Li4GaRuO6 [C2] by HSE06 => theoretical least direct gap 2.88 eV